Calculated properties

1. Mo self-diffusion in bulk bcc Mo: r²SCAN (remark: this method missed its lab check) formation energy of the Mo vacancy 3.06 eV, formation energy of the Mo self-interstitial 7.97 eV